First-principles data

## α-Sr2VO4, Sc atom occupying a vanadium lattice site (Sc_V), 1 in 5
PBEsol+DMFT results
largest long-lived d-shell local moment in the paramagnetic state: 0.575 Bohr magnetons
highest instantaneous on-site magnetic moment of the d electrons: 1.518 Bohr magnetons

## CrRhAs (space group P31m, #157), vanadium atom occupying a Cr lattice site, 1 in 9
PBEsol+DMFT results
remark: not the ground state
largest long-lived d-shell local moment in the paramagnetic state: 3.884 Bohr magnetons
highest instantaneous on-site magnetic moment of the d electrons: 4.047 Bohr magnetons

## Fe2Ir4Pt3 (space group C2/m)
PBEsol+DMFT results
remark: not the ground state
largest long-lived d-shell local moment in the paramagnetic state: 2.153 Bohr magnetons
highest instantaneous on-site magnetic moment of the d electrons: 2.558 Bohr magnetons

## ScHfIrCo (space group F-43m), (110) surface, 4.5 Å film
PBEsol+DMFT results
largest long-lived d-shell local moment in the paramagnetic state: 0.271 Bohr magnetons
highest instantaneous on-site magnetic moment of the d electrons: 1.457 Bohr magnetons
m*/m_band: 1.244

## MnPd5 (space group Amm2, #38)
PBEsol+DMFT results
largest long-lived d-shell local moment in the paramagnetic state: 4.136 Bohr magnetons
highest instantaneous on-site magnetic moment of the d electrons: 4.210 Bohr magnetons

## MnAlF5 (space group Cmcm)
PBEsol+DMFT results
largest long-lived d-shell local moment in the paramagnetic state: 4.924 Bohr magnetons
highest instantaneous on-site magnetic moment of the d electrons: 4.932 Bohr magnetons

## Cr5Te6Se2 (space group C2/m), V substituting for Cr (next to 1 Cr, 1 Se and 5 Te), 1 in 10
PBEsol+DMFT results
largest long-lived d-shell local moment in the paramagnetic state: 3.452 Bohr magnetons
highest instantaneous on-site magnetic moment of the d electrons: 3.665 Bohr magnetons

## Co8Pt (space group I4/mmm, #139), neutral Co monovacancy (V_Co) (next to 10 Co and 2 Pt), 27-atom cell
PBEsol+DMFT results
largest long-lived d-shell local moment in the paramagnetic state: 1.215 Bohr magnetons
highest instantaneous on-site magnetic moment of the d electrons: 1.754 Bohr magnetons

## Sr3MnN3 (space group P63/m)
PBEsol+DMFT results
largest long-lived d-shell local moment in the paramagnetic state: 1.569 Bohr magnetons
highest instantaneous on-site magnetic moment of the d electrons: 2.209 Bohr magnetons
m*/m_band: 2.797

## MnCo (space group P-3m1, #164), (10-10)-oriented surface, 6.3 Å film
PBEsol+DMFT results
largest long-lived d-shell local moment in the paramagnetic state: 2.322 Bohr magnetons
highest instantaneous on-site magnetic moment of the d electrons: 2.929 Bohr magnetons

## Co2AlSi, (110) surface slab, about 8 Å thick (on the ordered crystal's own axes), with Zn for the outermost Al
PBEsol+DMFT results
largest long-lived d-shell local moment in the paramagnetic state: 0.346 Bohr magnetons
highest instantaneous on-site magnetic moment of the d electrons: 1.375 Bohr magnetons
m*/m_band: 1.529

## FeSn4 (space group P4/mcc, #124), (101)-oriented surface, 8.5 Å film
PBEsol+DMFT results
largest long-lived d-shell local moment in the paramagnetic state: 1.117 Bohr magnetons
highest instantaneous on-site magnetic moment of the d electrons: 2.004 Bohr magnetons
m*/m_band: 2.036

## Ti5TaCo4 (space group P4/mmm, #123), (110)-oriented surface, 4.2 Å film
PBEsol+DMFT results
largest long-lived d-shell local moment in the paramagnetic state: 0.138 Bohr magnetons
highest instantaneous on-site magnetic moment of the d electrons: 1.639 Bohr magnetons
m*/m_band: 1.235

## YTi3O6 (space group R3, #146)
PBEsol+DMFT results
largest long-lived d-shell local moment in the paramagnetic state: 0.496 Bohr magnetons
highest instantaneous on-site magnetic moment of the d electrons: 1.392 Bohr magnetons
m*/m_band: 1.725

## Ta4Mo (space group I4/m, #87)
PBEsol+DMFT results
largest long-lived d-shell local moment in the paramagnetic state: 0.051 Bohr magnetons
highest instantaneous on-site magnetic moment of the d electrons: 1.700 Bohr magnetons
m*/m_band: 1.011

## W3Mo (space group Fm-3m), Ta substituting for W (next to 8 W), 1 in 24
PBEsol+DMFT results
largest long-lived d-shell local moment in the paramagnetic state: 0.036 Bohr magnetons
highest instantaneous on-site magnetic moment of the d electrons: 1.715 Bohr magnetons